CaRh2GaSi (I4mm) | PET-OMat-S (machine-learned potential) | bulk modulus: 99 GPa